We ran r2SCAN on the point defect $\mathrm{C_{O}}$ in HfO$_{2}$ in No. 29 (O site type: 4 × Hf at mean 2.18 Å, spin polarization 0 μB at q = +2 and 1 μB at q = +1, metastable minimum used for q = +1) (remark: it has rearranged away from the named sites) and found that its mass-weighted atomic displacement between the relaxed +2 and +1 charge states is 3.38 amu^½ Å and its max. atomic displacement, +2/+1 is 0.16 angstrom. When F on O's site next to interstitial H in α-Al2O3 in R-3c (net spin 1 μB at charge -1 and 0 μB at charge -2, in a metastable form at charge -1) is calculated with DD-r2SCAN (remark: one charge is never the lowest (negative U); it has rearranged away from the named sites), the mass-weighted atomic displacement between the relaxed -1 and -2 charge states is 3.39 amu^½ Å and the max. atomic displacement, -1/-2 is 0.46 angstrom.